Computed values

Calculations on the reaction O-Co(iPr-amd)* + H2 → O-CoH* + HiPr-amd (co-reactant's ligand exchange; following O-H* + Co(iPr-amd)2 → O-Co(iPr-amd)* + HiPr-amd; the grafted Co is bonded to one O and one OH of the surface; iPr-amd = N,N'-diisopropylacetamidinato) on α-cristobalite SiO2(101) surface with a single-silanol density of 4.9 nm⁻² (1.63 nm² cell) with rev-vdW-DF2//r²SCAN+rVV10 (remark: r2SCAN+rVV10 missed its lab check on barriers; the reference surface isn't in its lowest form; the reference surface relaxed to a lower form) yield an activation barrier from the adsorbed state of 0.50 eV, a TS energy vs. separated reactants of 0.44 eV, a reverse barrier height with respect to the products in their adsorbed state of 0.57 eV and a ΔE‡_overall, largest rise from any state to a subsequent one, desorption step included of 1.70 eV.
Calculations on the etch step (*Ge)GeHF2 + HF(g) → *GeH + GeHF3(g) (HF breaking the last Ge-Ge back bond) on Ge(111):H (1 H per top Ge) (1.25 nm² cell) with HSE06-D3(BJ)//r²SCAN+rVV10 with a ωB97M-V cluster correction (remark: r2SCAN+rVV10 missed its lab check on barriers) yield an energy barrier from the adsorbed reactants to the transition state of 2.08 eV, an E_TS (relative to separated reactants) of 1.74 eV and an energy barrier for the back reaction from the adsorbed product complex of 1.87 eV.
Calculations on the etch step (*Si)2SiCl2 + H(g) → (*Si)SiHCl2 + *Si• (H• breaking the Si-Si back bond; once the site has reacted with 1 Cl2) on (111) surface of silicon with one Cl atop every top-layer Si atom (1.15 nm² cell) with RPBE//r²SCAN+rVV10 (remark: r2SCAN+rVV10 missed its lab check on barriers; an adsorbed atom starts beneath the surface; includes the strain of a crowded layer; semilocal DFT tends to lower or remove radicals' barriers; the path was followed in a higher electronic state) yield an intrinsic activation energy (relative to the adsorbed reactant) of 0.31 eV, an E_TS relative to the separated reactants of 0.37 eV and an overall energy barrier (largest energy rise from any state to any later state) of 0.37 eV.
Calculations on the etch step ClF3(g) → ClF2 (on a further N) + F (on the site's own Si), with none of the surface's bonds parted (the first reaction of ClF3 near the Si-N back bond of (*N)SiF3; once the site has reacted with 2 HF) on F/NH-terminated a-Si3N4 (4.3 F/nm², 4.3 NH/nm²) (at a site with one Si that starts bonded to F at 1.57, F at 1.58, F at 1.58 and N at 1.67 Å, 1.16 nm² cell) with HSE06-D3(BJ)//r²SCAN+rVV10 (remark: r2SCAN+rVV10 missed its lab check on barriers; another bond may react more easily; its edge-sharing tetrahedra may be unusually reactive; one patch of a glass that a learned potential made; one site of one small amorphous model; the surface is metastable, as it has a lower form) yield an energy barrier from the adsorbed reactants to the transition state of 0.06 eV and an E_TS (relative to separated reactants) of -0.77 eV.